Computed values

formula & case & functional & remark & result \\
\hline
silicon dioxide & Si knock-on, 180-atom α-quartz-type supercell at 0 K, primary knock-on atom with 4 bonded O neighbors, impulse tilted approx. 3° from [0001] and 42° from the direction toward one of them, O atom at forward distance 4.3 Å and perpendicular distance 0.9 Å & r²SCAN molecular dynamics & - & maximum kinetic energy of any atom other than the PKA at a recoil energy of 11.9 eV 1.9 eV; maximum kinetic energy of any atom other than the PKA at a recoil energy of 17.2 eV 2.5 eV; maximum kinetic energy of any atom other than the PKA at a recoil energy of 20.6 eV 3.1 eV; maximum kinetic energy of any atom other than the PKA at a recoil energy of 24.8 eV 3.3 eV; maximum kinetic energy of any atom other than the PKA at a recoil energy of 29.7 eV 3.7 eV; maximum kinetic energy of any atom other than the PKA at a recoil energy of 35.7 eV 4.1 eV \\
boron nitride & N knock-on, hexagonal BN structure, bonded to 3 B, 192-atom cell at 0 K, at r2SCAN+rVV10's lattice, kicked about 3° off [11-20], 33° from pointing at a bonded neighbour, on a line that passes 0.1 Å from the N atom 2.5 Å ahead & r²SCAN molecular dynamics & - & maximum kinetic energy of any atom other than the PKA at a recoil energy of 11.9 eV 2.7 eV; maximum kinetic energy of any atom other than the PKA at a recoil energy of 17.2 eV 3.8 eV; maximum kinetic energy of any atom other than the PKA at a recoil energy of 20.6 eV 4.4 eV; maximum kinetic energy of any atom other than the PKA at a recoil energy of 24.8 eV 5.2 eV; maximum kinetic energy of any atom other than the PKA at a recoil energy of 29.7 eV 5.9 eV; maximum kinetic energy of any atom other than the PKA at a recoil energy of 32.6 eV 6.3 eV \\
HfO2 & recoiling O atom, monoclinic baddeleyite structure, axes a < b < c, β = 99°, bonded to 3 Hf, 192-atom cell at 0 K, kicked about 3° off [001], 69° from pointing at a bonded neighbour, on a line that passes 1.0 Å from the O atom 2.6 Å ahead & r²SCAN molecular dynamics & may be off, as a trajectory didn't conserve energy well & maximum kinetic energy of any atom other than the PKA at a recoil energy of 24.8 eV 1.7 eV \\
aluminium fluoride & F knock-on, α-AlF₃ lattice, atom bound to 2 Al, 176-atom simulation cell, 0 K, knock-on along [0.7 0.3 -1 0.95], 28° from the nearest bond direction, trajectory line passing 0.8 Å from the F atom 5.0 Å in front & r²SCAN molecular dynamics & - & maximum kinetic energy of any atom other than the PKA at a recoil energy of 35.7 eV 9.0 eV; maximum kinetic energy of any atom other than the PKA at a recoil energy of 39.1 eV 9.7 eV; maximum kinetic energy of any atom other than the PKA at a recoil energy of 42.8 eV 10.5 eV \\